First-principles data

| Crystal | Symmetry | Method | Remark | E_f [eV/atom] | experimental value |
|---|---|---|---|---|---|
| gallium aluminum antimonide (GaAlSb2) | P2/m | PET-OMAD-S (machine-learned potential) | - | -0.01 | - |
| intermetallic CsRbZn2Bi2 | P4mm | PBEsol | - | -0.25 | - |
| intermetallic TiAuAl | F-43m | HSE06 | doubtful: it includes the strain energy of another functional's geometry | -0.46 | - |
| Ge2LuO7Sc | C2 | SevenNet-l3i5 (machine-learned potential) | - | -2.60 | - |
| Y5LiS8 | I-4 | MACE-MPA-0 (machine-learned potential) | - | -1.99 | - |
| intermetallic SmIrPt | Imma | SevenNet-l3i5 (machine-learned potential) | - | -0.88 | - |
| AlAsGa3P3 | Pm | PBEsol | - | -0.41 | - |
| calcium aluminum tin germanide (Ca2Al3SnGe4) | Cm | PET-MAD-S 1.6 (machine-learned potential) | - | -0.36 | - |
| intermetallic NiZnGa | Pmmm | AM05 | doubtful: it includes the strain energy of another functional's geometry | -0.28 | - |
| yttrium indium aluminum nitride (YIn2AlN4) | I-4 | AM05 | doubtful: it includes the strain energy of another functional's geometry | -0.75 | - |
| gallium aluminum phosphide (Ga2AlP3) | C222 | PBEsol+D3 | doubtful: it includes the strain energy of another functional's geometry | -0.46 | - |
| silver indium selenide (AgInSe2) | R-3m | r2SCAN | - | -0.47 | AgInSe2 (I-42d): formation enthalpy = -241.8 kJ/mol |
| intermetallic AgNi2Sn | P4/mmm | r2SCAN | - | 0.05 | - |
| Al5As3Sb2 | Imm2 | PBEsol | - | -0.29 | - |
| PbGe6Si | P3m1 | r2SCAN | - | 0.14 | - |
| titanium vanadium iodide (TiVI6) | P-31m | rVV10 | not the ground state | -1.03 | - |
| intermetallic VIrGa | P-62m | HSE06 | - | -0.60 | - |
| intermetallic InNi2Sn | P4/mmm | HSE06 | - | -0.16 | - |
| Ca2Pd3As | R-3m | TM | - | -0.73 | - |
| zirconium titanium zinc nitride (ZrTi3Zn2N2) | Pm | AM05 | doubtful: it includes the strain energy of another functional's geometry | -1.16 | - |
| tantalum nickel silicide (TaNi2Si3) | P-4m2 | PBEsol | - | -0.39 | - |
| Ti3MoGe2 | P4/mmm | BLYP+SOC | doubtful: it includes the strain energy of another functional's geometry | -0.27 | - |
| GeSiTa2Ti2 | P4mm | vdW-DF3-opt1 | doubtful: it includes the strain energy of another functional's geometry | -0.52 | - |
| ZrPdSi | Pnma | PBEsol | - | -1.09 | - |